Computed values

Calculations on a Zn atom (bonded to 5 O; 2.33 Å from the defect) at interstitial H (charge +1; as a hydroxyl; nearest metals Zn at 2.3 Å, In at 2.6 Å, Ga at 2.6 Å, Zn at 2.7 Å and In at 3.0 Å) in amorphous InGaZnO4 (cooled at 270 K/ps) with LAK on r2SCAN geometries (remark: such values missed their lab check; a learned potential made the glass) yield a quadrupole coupling C_Q of ⁶⁷Zn of 17.2 MHz.